Computed values

r2SCAN+U predicts that Co8(TeO4)(SO4)7 in Cmm2 has a calculated density of 4.03 g cm⁻³ and a formation energy with respect to competing phases of 34 meV/atom.